DFT results

r²SCAN0 gives C$_4$H$_9$PO$_4$S (space group Pc) (+3% uniaxial strain along [001]) a calculated smallest direct gap of 6.431 eV.

M06-SX predicts that cadmium(II) oxide (space group Pm-3m) (at 12 GPa) (remark: doubtful) has a calculated smallest direct gap of 1.699 eV. Experiment gives CdO (rocksalt, Fm-3m) at ambient pressure a smallest direct gap of 2.3 eV (optical band gap).